Simulation summary

Ge5Si3 in Pm, (001)-plane biaxial strain: +3.6%, cell clamped out of plane; MACE-MPA-0 (machine-learned potential); strain energy per atom 30.86 meV/atom; direction-averaged in-plane stress σip (positive for tension) 5.590 GPa